## rhombohedral barium titanium oxide in #160, Pb(Ti), 1 of 7 replaced
DD-r²SCANH results
calculated largest spacing between adjacent energy levels near the Fermi level: 4.106 eV
calculated occupied-unoccupied gap: 4.106 eV
experiment: undoped BaTiO3 (P4mm): band gap = 3.3 eV

## Zr3GeO8 in #121, Si(O) (4-fold site), 1 of 16 replaced
HSE results
calculated largest spacing between adjacent energy levels near the Fermi level: 1.806 eV
calculated occupied-unoccupied gap: 1.806 eV

## sulvanite Cu3NbTe4 in P-43m, Ge substituting for Nb, 1 in 4
HSE results
calculated largest spacing between adjacent energy levels near the Fermi level: 1.022 eV
calculated occupied-unoccupied gap: 0.000 eV

## Sb2Se2Te in #166, P(Se), 1 of 14 replaced
HSE06+D3(BJ) results
remark: doubtful: the k-mesh, or the interpolation on it, may be too coarse
calculated largest spacing between adjacent energy levels near the Fermi level: 0.631 eV

## ordered W0.25Mo0.75Se0.5Te1.5 in #8
HISS+SOC results
calculated largest spacing between adjacent energy levels near the Fermi level: 0.645 eV
calculated occupied-unoccupied gap: 0.645 eV

## MgSn3Zn4O8 in #6, S(O) (site 8 of 8), 1 of 16 replaced
B3PW91 results
calculated largest spacing between adjacent energy levels near the Fermi level: 2.708 eV
calculated occupied-unoccupied gap: 2.708 eV

## MgGa2Te4 in #82, Ca(Mg), 1 of 5 replaced
r²SCAN+D3(BJ) results
calculated largest spacing between adjacent energy levels near the Fermi level: 1.835 eV
calculated occupied-unoccupied gap: 1.835 eV

## CuBiSe2 in #62, Te(Se) (4-fold site), 1 of 16 replaced
r²SCAN+SOC results
calculated largest spacing between adjacent energy levels near the Fermi level: 0.324 eV
calculated occupied-unoccupied gap: 0.324 eV